Computed values

La2AgInS5 (space group Cmc2_1, orthorhombic); r²SCAN; cell volume per atom: 22.7 Å^3/atom
ErAl3C3 (space group P6_3/mmc, hexagonal); r²SCAN; average Bader charge of Er: 1.77 e; average Bader charge of Al: 2.34 e; average Bader charge of C: -2.94 e